crystal & space group & case & theory & result & observed \\
\hline
scheelite-type sodium periodate & - & - & GGA-PBEsol & static relative permittivity 9 & static permittivity = 6.3 (scheelite structure, polycrystal, 298 K) \\
wurtzite ZnO & P63mc & - & optB86b-vdW & longitudinal sound velocity 5.83 km s⁻¹; transverse sound velocity 2.66 km s⁻¹; ΘD 388 K & longitudinal speed of sound = 6.4 km/s (300 K), transverse speed of sound = 2.86 km/s (298 K), Debye temperature = 416 K (wurtzite, extrapolated to 0 K) \\
rock-salt vanadium nitride & - & - & optB88-vdW & net magnetic moment μ 0.0 μ_B/atom & - \\
layered lithium cobalt oxide & R-3m, #166 & geometry optimized at the r²SCAN+U level & r2SCANh & theoretical energy gap 3.4 eV & - \\